DFT results

* Na4O4Si (P-1, no. 2): r²SCAN+rVV10 density 2.72 g cm⁻³, E_compound − E_competing phases -73 meV per atom, cohesive energy per atom 4.61 eV/atom [measured: density 2.5 g/cm³]
* Ag2CdSiTe4 (I-42m, no. 121): HSE06 calculated minimum direct energy gap 1.07 eV, calculated band gap including spin-orbit coupling 0.84 eV
* As25Ga27N2 (P1, no. 1): r2SCAN Young's modulus of elasticity 122 GPa
* Nb4AlC3 (P63/mmc), (0001) surface: PBEsol surface energy σ 2.38 J/m2
* Ag4RbSb2 (R-3m, no. 166), non-spin-polarized: r2SCAN mean atomic volume 26.2 A^3/atom
* Cu2S2SeSn (Imm2, no. 44): r²SCAN+rVV10 shear modulus μ 28 GPa, Young's modulus of elasticity 74 GPa
* GeInTe3 (R-3, no. 148), (10-17) slab: r2SCAN surface energy σ 0.13 J/m2
* BaGa2Rh3 (P6/mmm, no. 191), neutral missing Rh atom (VRh): r2SCAN change in total supercell magnetisation on introducing a vacancy 0.00 Bohr magnetons
* InSe (Pnnm, no. 58): HSE06 calculated E_gap 1.17 eV [measured: InSe (phase not stated): band gap 1.32 eV (0 K)]
* Ta11V4 (P4_2/mnm, no. 136): r2SCAN shear modulus μ 69 GPa, Young's modulus of elasticity 185 GPa
* Be2PbZr2 (P4/mbm, no. 127), (201) slab: r2SCAN surface energy σ 1.58 J/m2
* CdIn4P4Se (R3m, no. 160): HSE06 calculated E_gap 1.25 eV
* chalcopyrite As2SiZn (I-42d, no. 122): HSE06+D3 calculated minimum direct energy gap 1.70 eV, density 4.86 g cm⁻³, E_compound − E_competing phases -101 meV per atom [measured: smallest direct gap 2.13 eV (chalcopyrite, 300 K, A transition, pseudodirect material), density 4.7 g/cm³ (chalcopyrite)]
* In16O40SnSr15 (P1, no. 1), start: r²SCAN: GW (G0W0@r²SCAN) calculated E_gap 2.79 eV
* Lu2Te3 (Fddd, no. 70): r2SCAN mean atomic volume 33.3 A^3/atom
* C6H12O (Pc), (001) surface: r²SCAN+rVV10 surface energy σ 0.17 J/m2
* HoPtSi (Pnma): r2SCAN mean atomic volume 18.3 A^3/atom
* Ge2SeTe2 (Cmc2_1, no. 36), (021) slab: r²SCAN+rVV10 surface energy σ 0.33 J/m2
* AuSc2Zn16 (R3m, no. 160), (0001) slab: RPBE (remark: relaxed again to a volume 8% larger than its try's) DFT (RPBE) adsorption energy for C* 2.18 eV
* B2S6Sr3 (C2/c, no. 15): r2SCAN density 3.07 g cm⁻³, E_compound − E_competing phases -17 meV per atom, cohesive energy per atom 4.84 eV/atom
* GeNi7O16 (P-3m1, no. 164): r²SCAN+U+rVV10 density 5.23 g cm⁻³, E_compound − E_competing phases 176 meV per atom
* C8F8N8S8Sn7Zn (Cm, no. 8): r²SCAN+rVV10 E_f -0.65 eV/atom
* In2MgS4 (Imma, no. 74): r2SCAN hydrogenic donor binding energy 15.1 meV, effective Bohr radius of a hydrogenic donor 37.6 angstrom, effective static dielectric constant seen by a point charge 12.7
* CsCuO (I4/mmm): r2SCAN density 4.81 g cm⁻³, E_compound − E_competing phases -52 meV per atom, cohesive energy per atom 3.53 eV/atom
* ordered Sr0.5Ca0.5Al2O4 (Imm2, no. 44): r2SCAN net magnetic moment μ 0.00 Bohr magnetons per atom
* BiMgO3 (R3, no. 146): DD-RSH-CAM with spin-orbit coupling calculated E_gap 2.76 eV
* AgAsS (Pnma, no. 62): r²SCAN+rVV10 compression modulus 57 GPa
* Hf3O8Sn (P2, no. 3): HSE06 calculated minimum direct energy gap 5.65 eV, density 8.90 g cm⁻³, E_compound − E_competing phases 31 meV per atom
* Nb4SiZn (P4/mcc, no. 124): r2SCAN density 7.80 g cm⁻³, E_compound − E_competing phases 48 meV per atom, cohesive energy per atom 5.66 eV/atom, electronic DOS g(E_F) 0.64 per eV per atom
* BaZrTe3 (Pnma): HSE06 calculated minimum direct energy gap 0.34 eV, calculated band gap including spin-orbit coupling 0.20 eV
* RhScZn (Cmcm, no. 63): r2SCAN mean atomic volume 16.5 A^3/atom
* K2NiF4-type Ba2O4Zr, (001) slab, sites: 1: the study of adsorption in the RPA (on RPBE's orbitals and r²SCAN's structures) RPA adsorption energy of F 0.80 eV